| Crystal | Symmetry | Case | Theory | Average distance from each atom to its closest neighbor [Å] | Film thickness measured between the outermost atomic centers [Å] | Closest atom–atom distance [Å] |
|---|---|---|---|---|---|---|
| tetragonal ZrNbGa | #139 | (100) surface plane, film thickness 5.7 Å | r2SCAN | 2.721 | 3.861 | 2.665 |